Simulation summary

Task: estimate the transition-state theory on HSE06-D3(BJ)//r2SCAN+rVV10 result for the etch step (*N)2SiF2 + HCl(g) → (*N)SiClF2 + *NH (HCl breaking the Si-N back bond; once the site has reacted with 1 HF) on amorphous Si3N4 with 4.3 NH2 and 4.3 NH per nm² (at the Si that starts bonded to F at 1.59, F at 1.61, N at 1.73 and N at 1.75 Å, whose 1.73 Å bond breaks, 1.16 nm² cell) (remark: r2SCAN+rVV10 missed its lab check on barriers; a higher saddle may lie on the way; a proton is already shared or passed in the adsorbed state; its edge-sharing tetrahedra may be unusually reactive; one patch of a glass that a learned potential made; one site of one small amorphous model; the surface is metastable, as it has a lower form).
Answer: log₁₀[k(25 °C)/s⁻¹] for reaction from the adsorbed complex -19.6, log₁₀[k(250 °C)/s⁻¹] for reaction from the adsorbed complex -6.0 and log₁₀[k(600 °C)/s⁻¹] for reaction from the adsorbed complex 1.3

Task: estimate the transition-state theory on HSE06-D3(BJ)//r2SCAN+rVV10 result for the reaction O-H* + AlMe3 → O-AlMe2* + CH4 (first ligand exchange) on amorphous Al2O3 with 7.2 OH/nm² (1.11 nm² surface cell) (remark: r2SCAN+rVV10 missed its lab check on barriers; one patch of a glass that a learned potential made).
Answer: lg(k/s⁻¹), adsorbed state → TS, at 100 °C 8.2, lg(k/s⁻¹), adsorbed state → TS, at 200 °C 9.2, lg(k/s⁻¹), adsorbed state → TS, at 300 °C 9.8 and lg(k/s⁻¹), adsorbed state → TS, at 400 °C 10.2

Q: What does transition-state theory on RPBE//r2SCAN+rVV10 give for the reaction H* + H* → H2(g) (recombinative desorption) at two top atoms that face each other across a trough (In-H and P-H) on InP (110) surface, otherwise clean (1.47 nm² surface cell) (remark: r2SCAN+rVV10 missed its lab check on barriers)?
A: The log10(k/s⁻¹) at 400 °C is 8.4, the log10(k/s⁻¹) at 550 °C is 9.2 and the log10(k/s⁻¹) at 700 °C is 9.8.

Task: estimate the transition-state theory on ωB97M-V//r2SCAN+rVV10 result for the reaction O-Cu(acac)* + HCOOH → O-Cu(O2CH)* + Hacac (co-reactant's ligand exchange; following O-H* + Cu(acac)2 → O-Cu(acac)* + Hacac; the grafted Cu is bonded to one O of the surface) on α-cristobalite SiO2(101) with 4.9 single silanols per nm² (1.63 nm² cell) (remark: r2SCAN+rVV10 missed its lab check on barriers; a higher saddle may lie on the way; the products lie above the transition state).
Answer: lg(k/s⁻¹), adsorbed state → TS, at 100 °C -0.4, lg(k/s⁻¹), adsorbed state → TS, at 200 °C 2.5, lg(k/s⁻¹), adsorbed state → TS, at 300 °C 4.4 and lg(k/s⁻¹), adsorbed state → TS, at 400 °C 5.7

Q: What does transition-state theory on rev-vdW-DF2//r2SCAN+rVV10 give for the reaction CH3* + H* → CH2* + H2(g) (elimination from an adsorbed fragment; the group's H leaves with the other site's H) at two neighbouring top atoms (In-CH3 and In-H) on H/InN(0001), with the reaction site excluded from the H coverage (three out of four top-layer atoms carry H, 1.30 nm² simulation cell) (remark: not checked against measurements)?
A: The log10(k/s⁻¹) at 400 °C is -3.7, the log10(k/s⁻¹) at 550 °C is -1.0 and the log10(k/s⁻¹) at 700 °C is 0.9.

Task: estimate the transition-state theory on rev-vdW-DF2//r2SCAN+rVV10 result for the reaction O-H* + SiMeCl3 → O-SiMeCl2* + HCl (first ligand exchange) on (-111) surface of monoclinic HfO2, hydroxylated with 2.3 terminal and 2.3 bridging OH per nm² (1.31 nm² supercell) (remark: r2SCAN+rVV10 missed its lab check on barriers; a lower path may exist).
Answer: log10 of the rate constant of crossing the barrier in s⁻¹ from the start of the path at 400 °C 8.1

Task: estimate the transition-state theory on RPBE//r2SCAN+rVV10 result for the reaction AlMe2* → AlMe* + Me* (further dissociation; following AlMe3 → AlMe2* + Me*; the grafted Al is bonded to three Co of the surface) on adsorbate-free Co(0001) (0.84 nm² surface cell) (remark: not checked against measurements; this method's largest rise lies between other states).
Answer: log10 of the rate constant in s⁻¹ from the start of the path at 100 °C 9.3, log10 of the rate constant in s⁻¹ from the start of the path at 200 °C 9.8, log10 of the rate constant in s⁻¹ from the start of the path at 300 °C 10.2 and log10 of the rate constant in s⁻¹ from the start of the path at 400 °C 10.4

Q: What does transition-state theory on RPBE//r2SCAN+rVV10 give for the etch step (*Si)2GeCl2 → the surface without it + GeCl2(g) (GeCl2 leaving; once the site has reacted with 1 HCl) on Si0.5Ge0.5(100)-(2×1), with one Cl on each dimer atom (at the Ge that starts bonded to Cl at 2.17, Cl at 2.19, Si at 2.41 and Si at 2.43 Å, whose 2.43 Å bond breaks, whose 2.41 Å bond breaks, 1.22 nm² cell) (remark: r2SCAN+rVV10 missed its lab check on barriers; includes the strain of a crowded layer; one random arrangement of the alloy)?
A: The log10 of the barrier-crossing rate constant in s⁻¹ at 25 °C is -7.3, the log10 of the barrier-crossing rate constant in s⁻¹ at 250 °C is 1.7 and the log10 of the barrier-crossing rate constant in s⁻¹ at 600 °C is 6.5.

Q: What does transition-state theory on rev-vdW-DF2//r2SCAN+rVV10 give for the reaction NMe2* → NMe* + CH3* (ligand's decomposition on a metal; following HNMe2 → NMe2* + H) on adsorbate-free W(110) (1.13 nm² surface cell) (remark: not checked against measurements)?
A: The log10(k/s⁻¹) at 100 °C is -3.2, the log10(k/s⁻¹) at 200 °C is 0.3, the log10(k/s⁻¹) at 300 °C is 2.6 and the log10(k/s⁻¹) at 400 °C is 4.2.

Task: estimate the transition-state theory on HSE06-D3(BJ)//r2SCAN+rVV10 with a ωB97M-V cluster correction result for the reaction Si-H* + Si3H8 → Si-SiH2(SiH3)* + SiH4 (ligand exchange on a hydrogen-ended surface) on hydrogen-passivated Si(100)-2×1 surface with one H bonded to each dimer Si atom (1.18 nm² supercell) (remark: not checked against measurements).
Answer: log10(kf/s⁻¹) at 300 °C starting from the adsorbed pre-reaction complex -10.1 and log10(kf/s⁻¹) at 400 °C starting from the adsorbed pre-reaction complex -6.9

Q: What does transition-state theory on ωB97M-V//r2SCAN+rVV10 give for the reaction OH* + EtOH → OEt* + H2O (surface group's replacement) on hydroxylated anatase TiO2(001) surface with a terminal OH density of 4.7 nm⁻² (1.28 nm² surface cell) (remark: not checked against measurements; the products lie above the transition state)?
A: The lg(k/s⁻¹), adsorbed state → TS, at 400 °C is 10.5.

Task: estimate the transition-state theory on r2SCAN+rVV10 result for the reaction Te(C2H5)2(g) → TeC2H5* + C2H5* (dissociative adsorption) at the two atoms of one dimer (bare As and bare As) on bare GaAs(001)-c(4×4) (β structure) (at the center dimer of a dimer block, 1.28 nm² supercell) (remark: this method missed its lab check on barriers).
Answer: lg(k/s⁻¹), adsorbed state → TS, at 400 °C 2.2, lg(k/s⁻¹), adsorbed state → TS, at 550 °C 4.7 and lg(k/s⁻¹), adsorbed state → TS, at 700 °C 6.4

Task: estimate the transition-state theory on r2SCAN+rVV10 result for the reaction Ga(C2H5)2* → GaH(C2H5)* + C2H4(g) (β-hydride elimination; the group's β H atom goes to the Ga atom that bore the alkyl) at the two atoms of one dimer (Ge-Ga(C2H5)2 and Ge-H) on otherwise H-terminated Ge(001)-(2×1) (2.56 nm² surface cell) (remark: not checked against measurements; the products lie above the transition state).
Answer: log10(k/s⁻¹) at 300 °C 1.8, log10(k/s⁻¹) at 400 °C 3.5 and log10(k/s⁻¹) at 500 °C 4.7

Q: What does transition-state theory on r2SCAN+rVV10 give for the reaction TiCl4 → TiCl3* + Cl* (dissociative adsorption) on clean monoclinic WO3(001) (1.08 nm² surface cell) (remark: this method missed its lab check on barriers)?
A: The lg(k/s⁻¹), adsorbed state → TS, at 100 °C is 6.5, the lg(k/s⁻¹), adsorbed state → TS, at 200 °C is 7.8, the lg(k/s⁻¹), adsorbed state → TS, at 300 °C is 8.6 and the lg(k/s⁻¹), adsorbed state → TS, at 400 °C is 9.2.

Task: estimate the transition-state theory on rev-vdW-DF2//r2SCAN+rVV10 result for the reaction H2O(g) + H* → OH* + H2(g) (exchange with a surface group; the molecule's H atom bonds to the surface group's H atom, and the rest of the molecule stays on the surface) at a surface Al atom on (11-20) surface of AlN, otherwise clean (1.07 nm² supercell) (remark: not checked against measurements; a lower path may exist; the saddle may be that of another motion).
Answer: log10(kf/s⁻¹) at 1100 °C starting from the adsorbed pre-reaction complex 11.3, log10(kf/s⁻¹) at 1350 °C starting from the adsorbed pre-reaction complex 12.1 and log10(kf/s⁻¹) at 1600 °C starting from the adsorbed pre-reaction complex 12.6

Task: estimate the transition-state theory on rev-vdW-DF2//r2SCAN+rVV10 result for the etch step *ReF4 + *F → ReF5(g) (the Re is an adatom, and takes F from the terrace) on Re(0001) with 3.8 F per nm² on its terrace (1.05 nm² cell) (remark: not checked against measurements; the products lie above the transition state).
Answer: log10(k/s⁻¹) for barrier crossing at 25 °C -2.9, log10(k/s⁻¹) for barrier crossing at 250 °C 3.5 and log10(k/s⁻¹) for barrier crossing at 600 °C 6.9

Task: estimate the transition-state theory on RPBE//r2SCAN+rVV10 result for the reaction N (adatom) + Si (top layer) → N (top layer) + Si (adatom) (an adatom's exchange into the top layer) on clean Si0.75Ge0.25(001)-2×1, strained to the lattice of Si (−1.0%) (2.36 nm² cell) (remark: not checked against measurements; may be too high, as neighbouring dimers tilt alike at a saddle; one random arrangement of the alloy).
Answer: log10(k/s⁻¹) at 400 °C 7.3, log10(k/s⁻¹) at 600 °C 8.6, log10(k/s⁻¹) at 800 °C 9.4 and log10(k/s⁻¹) at 1000 °C 10.0

Task: estimate the transition-state theory on r2SCAN+rVV10 result for the etch step *RuF2 + *F → RuF3(g) (the Ru is an adatom, and takes F from the terrace) on Ru(10-10) with 4.4 F/nm² on the terrace (0.92 nm² surface cell) (remark: not checked against measurements; its electronic state is in doubt; r2SCAN+rVV10's magnetism here may be an artefact; the products lie above the transition state).
Answer: log10(k/s⁻¹) for barrier crossing at 25 °C 11.1, log10(k/s⁻¹) for barrier crossing at 250 °C 11.9 and log10(k/s⁻¹) for barrier crossing at 600 °C 12.3

Q: What does transition-state theory on HSE06-D3(BJ)//r2SCAN+rVV10 give for the reaction N (adatom) + Si (top layer) → N (top layer) + Si (adatom) (an adatom's exchange into the top layer) on clean, fully strained Si0.5Ge0.5(001)-2×1, lattice-matched in plane to Si (strain −2.0%) (2.36 nm² surface cell) (remark: not checked against measurements; a bare dimer is flat rather than buckled in some state; may be too high, as neighbouring dimers tilt alike at a saddle; one random arrangement of the alloy)?
A: The lg(k/s⁻¹), intermediate → TS, at 400 °C is 4.0, the lg(k/s⁻¹), intermediate → TS, at 600 °C is 6.1, the lg(k/s⁻¹), intermediate → TS, at 800 °C is 7.5 and the lg(k/s⁻¹), intermediate → TS, at 1000 °C is 8.4.

Q: What does transition-state theory on ωB97M-V//r2SCAN+rVV10 give for the reaction AsH2C(CH3)3(g) + CH3* → AsHC(CH3)3* + CH4(g) (exchange with a surface group; the molecule's H atom bonds to the surface group's C atom, and the rest of the molecule stays on the surface) at a surface Ga atom on GaSb (110) surface, otherwise clean (adjacent Sb-H group, surface supercell of 1.58 nm²) (remark: not checked against measurements)?
A: The lg(k/s⁻¹), adsorbed state → TS, at 400 °C is 1.5, the lg(k/s⁻¹), adsorbed state → TS, at 550 °C is 3.5 and the lg(k/s⁻¹), adsorbed state → TS, at 700 °C is 4.9.

Task: estimate the transition-state theory on rev-vdW-DF2//r2SCAN+rVV10 result for the ligand transfer F* + SiHCl(CH3)2 → Cl* + SiHF(CH3)2, which hands Cl to a top In atom (originally bonded to 3 O and 3 F) on In2O3(111) (bixbyite, Ia-3, fluorinated surface, 3.4 F/nm²) (1.78 nm² surface cell) (remark: r2SCAN+rVV10 missed its lab check on barriers; the reagent may bind far more strongly at the surface's O).
Answer: log10 of the rate coefficient in s⁻¹ for crossing the activation barrier from the adsorbed state, 150 °C 2.6, log10 of the rate coefficient in s⁻¹ for crossing the activation barrier from the adsorbed state, 250 °C 4.4 and log10 of the rate coefficient in s⁻¹ for crossing the activation barrier from the adsorbed state, 350 °C 5.6